PBEsol+DMFT run on FeCaO2Cl (#12), neutral Fe vacancy defect, 30-atom host supercell (remark: not the ground state) finished: largest lasting magnetic moment of any d shell in the paramagnetic regime = 4.523 μB, largest instantaneous d-shell moment m_inst = 4.574 μB
PBEsol+DMFT run on AgV4Te8 (#216), (001) facet, film 16.3 angstroms in thickness finished: largest lasting magnetic moment of any d shell in the paramagnetic regime = 1.939 μB, largest instantaneous d-shell moment m_inst = 2.523 μB
PBEsol+DMFT run on FeN2 (Pnnm) finished: largest lasting magnetic moment of any d shell in the paramagnetic regime = 0.641 μB, largest instantaneous d-shell moment m_inst = 1.703 μB, mass enhancement m*/m = 1.813
PBEsol+DMFT run on AuAgPdCr (#47) finished: largest lasting magnetic moment of any d shell in the paramagnetic regime = 4.490 μB, largest instantaneous d-shell moment m_inst = 4.551 μB
PBEsol+DMFT run on ZnTi2N (#194) finished: largest lasting magnetic moment of any d shell in the paramagnetic regime = 0.094 μB, largest instantaneous d-shell moment m_inst = 1.574 μB
PBEsol+DMFT run on Cu5Al, (10-10) film, about 8 Å thick ({11-20} on the underlying hexagonal axes), with Ru for the outermost Cu finished: largest lasting magnetic moment of any d shell in the paramagnetic regime = 0.406 μB, largest instantaneous d-shell moment m_inst = 1.607 μB, mass enhancement m*/m = 1.327
PBEsol+DMFT run on L12 trinickel aluminide finished: largest lasting magnetic moment of any d shell in the paramagnetic regime = 0.154 μB, largest instantaneous d-shell moment m_inst = 0.999 μB, mass enhancement m*/m = 1.656
PBEsol+DMFT run on CoCrV2 (#123), (110) facet, film 4.1 angstroms in thickness finished: largest lasting magnetic moment of any d shell in the paramagnetic regime = 0.800 μB, largest instantaneous d-shell moment m_inst = 2.253 μB, mass enhancement m*/m = 1.594